B2 CaCd by PET-OMAD-S (machine-learned potential) => atomic volume 26.7 Å³/atom
B$_{3}$N$_{2}$As (I-4m2, no. 119), uniaxial strain ε = -1% along [100] by PET-MAD-S 1.6+D3(BJ) (machine-learned potential) => atomic volume 7.9 Å³/atom